Simulation summary

reaction RhCp(CO)2* → Rh(cyclo[CCHCHCHCH])(CO)2* + H* on Rh(211) precovered with 1.7 (Cp) per nm², 1.78 nm² of surface per periodic cell by rev-vdW-DF2 (remark: this method missed its lab check on clean surfaces' barriers; the layer rearranges into a higher form than its reference, and a lower one may exist; the search may have missed a lower arrangement of the layer; the barrier may be too low, as DFT didn't follow the whole path; DFT didn't follow the whole path; the saddle is mainly another motion than the bond's breaking) -> energy of the transition state relative to the gas-phase reactant -3.52 eV
the reaction Mo((CH3)3CN)2Cl2* → Mo(CH3C(CH2)(CH3)N)((CH3)3CN)Cl2* + H* on Mo(110) precovered with 5.7 CH3 per nm², 1.75 nm² cell by optB88-vdW//rev-vdW-DF2 (remark: the same calculation in rev-vdW-DF2 missed its lab check on clean surfaces' barriers) -> energy of the transition state relative to the gas-phase reactant -1.81 eV, energy of the transition state less that on the clean surface, both relative to the gas 2.92 eV
elementary step Ir(CH₂CHCH₂)(CO)₃* → Ir(CH₂CCH₂)(CO)₃* + H* on O-covered Ir(111) with 7.4 preadsorbed O atoms per nm², 1.61 nm² of surface per periodic cell by optB88-vdW//rev-vdW-DF2 (remark: the same calculation in rev-vdW-DF2 missed its lab check on clean surfaces' barriers; the barrier may be far too high, as the path may not begin at the reactant's lowest pose) -> energy of the transition state relative to the gas-phase reactant -1.53 eV, energy of the transition state less that on the clean surface, both relative to the gas 1.74 eV
CH₃CH₂I(ads) → C₂H₅(ads) + I(ads) on Ru(0001) with a preadsorbed C₂H₅ density of 4.9 nm⁻², 1.02 nm² of surface per periodic cell by rev-vdW-DF2 (remark: this method missed its lab check on clean surfaces' barriers; the layer has a lower arrangement that the search missed; the program warned about an electronic state; the search may have missed a lower arrangement of the layer; any barrier to entering the layer is left out) -> energy of the transition state relative to the gas-phase reactant -0.43 eV
elementary step SiH₃N(CH₃)₂* → SiH₂N(CH₃)₂* + H* on the Co/Si-terminated CoSi(100) surface precovered by 0.6 iPr-dad nm⁻², 1.56 nm² cell, iPr-dad: 1,4-diisopropyl-1,4-diazabutadiene by optB88-vdW//rev-vdW-DF2 (remark: the same calculation in rev-vdW-DF2 missed its lab check on clean surfaces' barriers; the top lies below the separated reactants or products) -> energy of the transition state relative to the gas-phase reactant -2.01 eV
reaction Ni(iPr-amd)2* → Ni(CH3CH(CH2)NC(CH3)NCH(CH3)CH3)(iPr-amd)* + H* on Al/Ni-terminated NiAl(110) precovered with 8.5 H per nm², 1.64 nm² cell, iPr-amd: N,N'-diisopropylacetamidinate by rev-vdW-DF2 (remark: this method missed its lab check on clean surfaces' barriers; the barrier may be too low, as DFT didn't follow the whole path; any barrier to entering the layer is left out) -> energy of the transition state relative to the gas-phase reactant -0.38 eV
the reaction Al(C2H5)3* → Al(C2H5)2* + C2H5* on Al-terminated θ-CuAl2(001) precovered with 2.2 Me-amd per nm², 1.83 nm² cell, Me-amd: N,N'-dimethylacetamidinate by r2SCAN+rVV10//rev-vdW-DF2 (remark: the same calculation in rev-vdW-DF2 missed its lab check on clean surfaces' barriers; the layer has a lower arrangement that the search missed; the barrier may be too high, as the path starts above the reactants' lowest state; the saddle has no imaginary mode on a rigid slab; the layer rearranges into a higher form than its reference, and a lower one may exist) -> energy of the transition state relative to the gas-phase reactant -0.92 eV